L12 FePd₃, alternating spin-up and spin-down (001) planes | MS1 | volume per atom 14 Å³ per atom